Compound & Symmetry & Theory & Log moment slope with log volume & Hydrostatic bulk modulus [GPa] \\
\hline
LaSc$_{2}$Fe$_{9}$ & R-3m & r2SCAN & 0.73 & 115 \\
Cr$_{3}$FePd$_{12}$ & P4/mmm & r2SCAN & 0.49 & 171 \\
YZrAl$_{2}$ & Pmmm & r2SCAN & 3.42 & 79.3 \\
ScFeIn$_{5}$ & P4/mmm & r2SCAN & 0.90 & 67.5 \\